First-principles data

[r²SCAN] Pd5GeSi4 [P4/mmm], on the lattice of Ru5GeSi4 (remark: doubtful): D(E) averaged from about 0.2 eV below to about 0.2 eV above EF = 0.276 states/eV per atom